{"compound": "the reaction CH2C(C)CH* + O* → CH2C(C)C* + OH* on Ru(0001)", "method": "RPBE//rev-vdW-DF2", "activation energy relative to the separately adsorbed reactants [eV]": 1.94}